First-principles data

rev-vdW-DF2 gives SiCl₂I₂ adsorbed on the (10-12) facet of TaSi₂ with Si as the terminating layer a shortest bond from adsorbate I to surface Ta of 3.00 Å, a Cl-Si bond length within the adsorbate of 2.05 Å and a longest Si-I bond length within the adsorbate of 2.56 Å.